DFT results

| compound | method | calculated max. energy gap near EF [eV] | calculated energy of the lowest unoccupied state relative to the highest occupied state [eV] |
|---|---|---|---|
| tavorite LiPVO4F | HSE12s | 4.235 | 4.235 |